Computed values

Compound & Symmetry & System & Theory & Result & expt. \\
\hline
CdO$_4$PbZn & Pmma, #51 & - & PBE & energy of formation -1.07 eV/atom & - \\
8H-CSi & - & [11$\bar{2}$0] axis strained uniaxially by +1.5% & HSE06 & calculated band gap 2.54 eV & unstrained CSi (8H, P63mc): band gap = 2.86 eV (indirect, exciton gap) \\